First-principles data

Compound & Symmetry & Case & Functional & Calculated band gap [eV] \\
\hline
S$_5$SeW$_3$ & Cm & isolated sheet, 1 layer thick & DFT-HSE06 & 2.5 \\